Computed values

## rhombohedral vanadium chloride VCl3 in R-3, free-standing 2D crystal, 1 layer
revPBE results
electronic density of states near the Fermi level (within about 0.2 eV): 0.994 states/eV per atom
spin polarization near the Fermi level: 100 %
highest spin moment of any atom: 1.820 Bohr magnetons

## Nb-Mn compound NbMn, film, in (010) orientation,, about 11 Å thick ({110} on the underlying cubic axes)
LDA results
electronic density of states near the Fermi level (within about 0.2 eV): 1.156 states/eV per atom
spin polarization near the Fermi level: 13.80 %
highest spin moment of any atom: 1.679 Bohr magnetons

## ThNi in Pnma, (100) surface, 13.9 Å film
PBEsol results
electronic density of states near the Fermi level (within about 0.2 eV): 0.957 states/eV per atom

## (100)-oriented α-MoGe2 surface, 6.3 Å film
LDA results
electronic density of states near the Fermi level (within about 0.2 eV): 0.652 states/eV per atom